Computed values

When Bi₂Sc₂O (P4/mmm) (at 8 GPa) is calculated with OFR2, the D(E) averaged from about 0.2 eV below to about 0.2 eV above EF is 0.736 states/eV per atom.

When Au₃Cu₄In₂ (C2/m) is calculated with HSE06 hybrid DFT, the E_form is -0.12 eV/atom.

We ran HSE06 hybrid DFT on BeZnSe₂ (Pmc2₁) and found that its electron band mass is 0.19 m0.

When C₁₄H₂₂CuN₄ (P1̄) is calculated with rVV10, the largest local spin magnetic moment μ_spin is 0.550 μ_B.